Q: What does DFT (PBEsol) give for V lattice-matched in-plane to an Hf(0001) substrate (remark: the same calculation in r2SCAN+rVV10 missed its lab check on wetting; the program warned about an electronic state)?
A: The cohesive energy per atom of the first monolayer on the substrate, including film–substrate bonding, vs. free atoms (positive = bound) is 5.03 eV.